First-principles data

Within HISS, Co on Y's site in cubic Y2O3 [Ia-3] (on the Y site with 6 O neighbours at a mean 2.28 Å, net spin 4 μB at charge 0 and 3 μB at charge -1) (remark: the host also self-traps holes; such values missed their lab check) is found to have a vertical emission energy for radiative capture of a hole by the defect in charge state -1 of 1.06 eV and an E_opt (vertical), hole photoionization to the valence band from charge 0 of 3.64 eV.
Within DD-r2SCAN, the ruthenium interstitial (Ru_i) in 4H-SiC (spin-polarized, total moment 0 μB at charge state +2 and 1 μB at charge state +1) (remark: such values missed their lab check) is found to have a vertical PL energy, conduction band electron captured by the defect at q = +2 of 0.99 eV, a Franck-Condon photoionization energy for electron release from charge +1 of 1.75 eV, a vertical emission energy for radiative capture of a hole by the defect in charge state +1 of 1.75 eV and an E_opt (vertical), hole photoionization to the valence band from charge +2 of 2.51 eV.
Within r²SCAN, magnesium on the aluminum site (Mg_Al) in wurtzite AlN [P63mc] (spin-polarized, total moment 1 μB at charge state 0 and 0 μB at charge state -1) (remark: such energies were too low in their lab check) is found to have a vertical PL energy, conduction band electron captured by the defect at q = 0 of 4.11 eV and an E_opt (vertical), hole photoionization to the valence band from charge 0 of 0.79 eV.
Within HISS, the magnesium–titanium complex (Mg_Hf–Ti_Hf) in monoclinic HfO2 (spin-polarized, total moment 1 μB at charge state -1 and 0 μB at charge state -2) (remark: one charge is never the lowest (negative U); such values missed their lab check) is found to have a vertical PL energy, conduction band electron captured by the defect at q = -1 of 3.39 eV and a Franck-Condon photoionization energy for electron release from charge -2 of 6.43 eV.
Within HISS, nickel on the aluminum site (Ni_Al) in rhombohedral perovskite LaAlO3 (spin-polarized, total moment 1 μB at charge state 0 and 2 μB at charge state -1) (remark: such values missed their lab check) is found to have a vertical PL energy, conduction band electron captured by the defect at q = 0 of 2.88 eV, a Franck-Condon photoionization energy for electron release from charge -1 of 5.66 eV, a vertical emission energy for radiative capture of a hole by the defect in charge state -1 of 0.50 eV and an E_opt (vertical), hole photoionization to the valence band from charge 0 of 3.28 eV.
Within DD-r2SCAN, the magnesium–lithium complex (Mg_Si–Li_i) in α-quartz SiO2 [P3221] (spin-polarized, total moment 1 μB at charge state 0 and 0 μB at charge state -1) (remark: such values missed their lab check) is found to have a vertical PL energy, conduction band electron captured by the defect at q = 0 of 5.09 eV, a Franck-Condon photoionization energy for electron release from charge -1 of 8.25 eV, a vertical emission energy for radiative capture of a hole by the defect in charge state -1 of 2.33 eV and an E_opt (vertical), hole photoionization to the valence band from charge 0 of 5.49 eV.
Within HSE06, the nitrogen–hydrogen complex (N_O–H_i) in InGaZnO4 [P2/m] (ordered-cation cell, O site, neighbours 2 Ga + 2 Zn, d_avg = 2.03 Å, M = 1 μB (q = +1), M = 0 μB (q = 0), metastable at q = +1) (remark: one charge is never the lowest (negative U); the pair isn't bound at some charges; such energies were too low in their lab check) is found to have a vertical PL energy, conduction band electron captured by the defect at q = +1 of 2.05 eV and an E_opt (vertical), hole photoionization to the valence band from charge +1 of 0.97 eV.
The manganese–sulfur complex (Mn_Ga–S_N) in wurtzite GaN [P63mc] (μ_tot(q = +1) = 4 μB, μ_tot(q = 0) = 5 μB, q = +1 in a metastable atomic configuration) was studied in DD-r2SCAN (remark: such values missed their lab check), where its vertical PL energy, conduction band electron captured by the defect at q = +1 equals 1.63 eV, its Franck-Condon photoionization energy for electron release from charge 0 equals 3.01 eV, its vertical emission energy for radiative capture of a hole by the defect in charge state 0 equals 0.68 eV and its E_opt (vertical), hole photoionization to the valence band from charge +1 equals 2.06 eV.